Calculated properties

With r²SCAN, we obtain for TlSrRhF₆ (Imma) a heat of formation of -2.64 eV/atom.
Calculations on Hf5ZrC6 (C2/m) with r²SCAN yield a heat of formation of -1.07 eV/atom.
Calculations on LiErSeS (R3m) with r²SCAN yield a heat of formation of -2.04 eV/atom.
Calculations on Pt₅CdP (P4/mmm) with r²SCAN yield a heat of formation of -0.41 eV/atom.
With r²SCAN, we obtain for Sr2Rh2Ga (C2/c) a heat of formation of -0.53 eV/atom.
Calculations on La₅FeZn₂ (Pbam) with r²SCAN yield a heat of formation of -0.08 eV/atom.
Calculations on Fe₂CoIr₅ (I4/mmm) with r²SCAN yield a heat of formation of -0.07 eV/atom.
With r²SCAN, we obtain for Hf₄Ni₃Cu (Pmm2) a heat of formation of -0.40 eV/atom.
Calculations on V2FeIr9 (P4/mmm) with r²SCAN yield a heat of formation of -0.40 eV/atom.
Calculations on BaNiZn₃ (Cmcm) with r²SCAN yield a heat of formation of -0.17 eV/atom.
Calculations on Au₅ZnSb (P4/mmm) with r²SCAN yield a heat of formation of -0.02 eV/atom.
Calculations on Ca₂Ir₂ZnSn₃ (Cm) with r²SCAN yield a heat of formation of -0.57 eV/atom.
With r²SCAN, we obtain for Au₂Sb (Cmcm) a heat of formation of 0.04 eV/atom.
With r²SCAN, we obtain for SrAl₇ (Fm3̄m) a heat of formation of 0.16 eV/atom.
Calculations on Fr₅KH₆ (C2/m) with r2SCAN+rVV10 yield a heat of formation of -0.23 eV/atom.
With r²SCAN, we obtain for BaAlGe (P6₃/mmc) a heat of formation of -0.57 eV/atom.